Computed values

Crystal; Space group; System; Method; Remark; Result
SiSeS; P21/c; F on Se's site; DD-RSH-CAM; -; "(+/0) defect level above the top of the valence band 2.06 eV; (+/0) defect level below the bottom of the conduction band 2.35 eV; (0/-) defect level above the top of the valence band 2.83 eV; (0/-) defect level below the bottom of the conduction band 1.59 eV"
ScVTe2O8; P21/c; Te on Sc's site; HSE; -; "(3+/+) defect level above the top of the valence band 1.64 eV; (3+/+) defect level below the bottom of the conduction band 2.35 eV; (+/0) defect level above the top of the valence band 2.61 eV; (+/0) defect level below the bottom of the conduction band 1.38 eV"
ZnWN2; P63/mmc; interstitial N; r2SCAN with HSE06 band edges; further charges may be stable; "(0/-) defect level above the top of the valence band 0.01 eV; (0/-) defect level below the bottom of the conduction band 0.95 eV"
Y2Si2O7; P21/m; interstitial H; HSE; -; "(+/-) defect level above the top of the valence band 4.22 eV; (+/-) defect level below the bottom of the conduction band 2.85 eV"